DFT results

Q: What does DFT-HSE06 give for triclinic K₂InBiI₅Br [P1]?
A: The ρ is 3.964 g/cm³, the mean nearest-neighbour distance is 3.131 Å, the unit cell dimension a is 8.501 Å, the b-axis length is 8.542 Å, the length of lattice vector c is 8.819 Å and the mean bond length at the Br site for 4-fold coordination is 3.240 Å.

Task: estimate the MACE-MPA-0+D3(BJ) (machine-learned potential) result for tetragonal NaCa₂SbO [P4/mmm].
Answer: average volume per atom 21.0 A^3/atom

Task: estimate the DFT-r2SCAN result for tetragonal BaMg₂P₂ [I4/mmm].
Answer: unit cell dimension a 4.232 Å, length of lattice vector c 13.42 Å, ρ 3.425 g/cm³ and mean nearest-neighbour distance 2.768 Å

Task: estimate the RS-DDH result for AgBC4N4 [P-43m] (+2.25% uniaxial strain along [111]).
Answer: calculated smallest direct gap 8.220 eV

Task: estimate the DFT-r2SCAN result for tetragonal AgGaSiSe₄ [I4̄].
Answer: εs 9.5

Q: What does RS-DDH give for trigonal SrCaNI [P3̄m1]?
A: The calculated smallest direct gap is 3.349 eV.

Task: estimate the DFT-PBEsol result for rhombohedral Cs₃K₂AgSb₂ [R3̄m] (-4.5% biaxial strain in the (0001) plane, other dimensions held).
Answer: lowest optical-branch frequency at the BZ center (negative for an imaginary mode) 43.13 cm-1

Task: estimate the PBEsol+SOC result for monoclinic BaCoS₂O₈ [C2/m].
Answer: largest local magnetic moment (spin contribution) 2.614 μ_B

Q: What does r2SCAN+D3(BJ) give for monoclinic Sb₄O₄SeS [Pm]?
A: The conduction-band effective mass is 0.75 m0.

Task: estimate the rSCAN result for monoclinic PbZn₃TeSe₃ [Pm].
Answer: calculated bandgap energy 1.27 eV

Task: estimate the DFT-PBEsol result for cubic CaPd₇ [Fm3̄m].
Answer: electronic density of states near the Fermi level (within about 0.2 eV) 1.361 states/eV per atom, Hill shear modulus 50.12 GPa, Hill Young's modulus EH 136.2 GPa, elastic constant C11 198.7 GPa, elastic constant C12 141.2 GPa and elastic constant C44 72.75 GPa

Task: estimate the SevenNet-l3i5 (machine-learned potential) result for tetragonal CaRhSi₅ [P4/mmm].
Answer: average volume per atom 16.9 A^3/atom